First-principles data

Compound  Space group  Method  Cell volume per atom [Å³ per atom]
Pt1 S6 Se2  No. 12  PET-OMat-S+D3(BJ) (machine-learned potential)  20.2
N1 Ni1 Ti3  No. 63  r2SCAN  12.7
Bi1 Te2 Tl1  No. 160  BLYP  41.1
Al3 La1 Pt2  No. 191  PET-OMAD-S (machine-learned potential)  18.3